Calculated properties

r2SCAN+SOC gives TaAlF<sub>6</sub> (space group Fm-3m, cubic) a formation energy per atom of -2.9 eV/atom.
optB86b-vdW gives MgPd<sub>5</sub>Se (space group P4/mmm, tetragonal) a formation energy per atom of -0.4 eV/atom.
r2SCAN meta-GGA gives ordered LaGaTe<sub>0.5</sub>Se<sub>1.5</sub> (space group Pm, monoclinic) a formation energy per atom of -1.5 eV/atom.
r2SCAN meta-GGA predicts that Cs<sub>2</sub>MgIBr<sub>3</sub> (space group Immm, orthorhombic) has a formation energy per atom of -1.9 eV/atom.
HSE06 hybrid DFT predicts that TiNb<sub>2</sub>Mo<sub>2</sub>N<sub>5</sub> (space group P3m1, trigonal) (remark: doubtful: it includes the strain energy of another functional's geometry) has a formation energy per atom of -1.0 eV/atom.
TM gives magnesium hexafluorotitanate (space group Fm-3m, cubic) a formation energy per atom of -3.5 eV/atom.
WC gives Hf<sub>4</sub>ZnGaN<sub>2</sub> (space group P-6m2, hexagonal) a formation energy per atom of -1.3 eV/atom.
optB88-vdW predicts that Sc4S3O4 (space group Amm2) (remark: doubtful: it includes the strain energy of another functional's geometry) has a formation energy per atom of -3.0 eV/atom.
TM predicts that Ag4CaAs2 (space group R-3m) has a formation energy per atom of -0.3 eV/atom.
DFT-LDA predicts that TaHfWMo (space group P4mm) has a formation energy per atom of 0.0 eV/atom.
LAK gives Na3SbS4 (space group P-43m) (remark: doubtful: it includes the strain energy of another functional's geometry) a formation energy per atom of -1.0 eV/atom.
r2SCAN meta-GGA predicts that ordered Ti<sub>3</sub>ZnAl<sub>0.5</sub>In<sub>1.5</sub> (space group I4mm, tetragonal) has a formation energy per atom of -0.3 eV/atom.
HSE06 hybrid DFT gives Mg<sub>2</sub>InN (space group R-3m, rhombohedral) a formation energy per atom of -0.5 eV/atom.
DFT (PBEsol) gives BaZnOTe (space group P6<sub>3</sub>mc, hexagonal) a formation energy per atom of -1.7 eV/atom.
DFT-LDA gives RbKHgO2 (space group I4mm) (remark: doubtful: it includes the strain energy of another functional's geometry) a formation energy per atom of -1.2 eV/atom.
DFT-LDA gives Ba<sub>3</sub>La (space group Cmmm, orthorhombic) a formation energy per atom of 0.1 eV/atom.
r2SCAN meta-GGA predicts that Ti<sub>8</sub>CO (space group Fm-3m, cubic) has a formation energy per atom of -0.8 eV/atom.
optPBE-vdW predicts that Ir<sub>2</sub>NiAu<sub>2</sub> (space group R-3m, rhombohedral) has a formation energy per atom of 0.2 eV/atom.
AM05 predicts that LuPd (space group Cmcm, orthorhombic) has a formation energy per atom of -0.9 eV/atom.
r2SCAN meta-GGA predicts that ordered Ga<sub>0.5</sub>Al<sub>0.5</sub>As<sub>0.5</sub>Sb<sub>0.5</sub> (space group Pmm2, orthorhombic) has a formation energy per atom of -0.4 eV/atom.
r2SCAN+rVV10 predicts that Hf4Nb4ZnIn (space group Cmmm) has a formation energy per atom of -0.1 eV/atom.
r2SCAN+D3(BJ)+SOC predicts that Li<sub>2</sub>LaBiTe<sub>4</sub> (space group P2/m, monoclinic) has a formation energy per atom of -1.1 eV/atom.
DFT (PBEsol) gives BeAg2GeS4 (space group I-42m) a formation energy per atom of -0.4 eV/atom.
HSE06 hybrid DFT predicts that Ca<sub>2</sub>HfS<sub>4</sub> (space group I4/mmm, tetragonal) has a formation energy per atom of -1.8 eV/atom.
r2SCAN meta-GGA predicts that ordered Ba<sub>0.25</sub>Sr<sub>0.75</sub>GaIn (space group Pm, monoclinic) has a formation energy per atom of -0.6 eV/atom.
r2SCAN meta-GGA gives BaPtN (space group P4<sub>2</sub>/mmc, tetragonal) a formation energy per atom of -0.8 eV/atom.
HSE06 hybrid DFT gives LaZrAs (space group P4/nmm, tetragonal) a formation energy per atom of -1.1 eV/atom.
DFT (PBEsol) gives ordered Mg<sub>0.25</sub>Hg<sub>0.75</sub>S<sub>0.5</sub>Te<sub>0.5</sub> (space group R3m, rhombohedral) a formation energy per atom of -0.3 eV/atom.
DFT (PBEsol) gives LaAu<sub>2</sub>B<sub>2</sub>C (space group I4/mmm, tetragonal) a formation energy per atom of -0.3 eV/atom.
DFT-LDA gives CdIn<sub>4</sub>Bi<sub>4</sub>S (space group R3m, rhombohedral) (remark: doubtful: it includes the strain energy of another functional's geometry) a formation energy per atom of 0.0 eV/atom.
PET-MAD-S 1.6 (machine-learned potential) predicts that ordered In<sub>0.75</sub>Ga<sub>0.25</sub>Te<sub>0.25</sub>S<sub>0.75</sub> (space group Pm, monoclinic) has a formation energy per atom of -0.6 eV/atom.
PBEsol+D3(BJ) gives In4P3As (space group P3m1) a formation energy per atom of -0.1 eV/atom.